oxygen vacancy near the interface between amorphous Al2O3 and SnO(001), 2.8 Å into the SnO from interface 2, at a site bonded to 4 Sn | r2SCAN+rVV10 (remark: one site in one model; shallow levels aren't counted) | stable charge across the gap of SnO: 0.00 e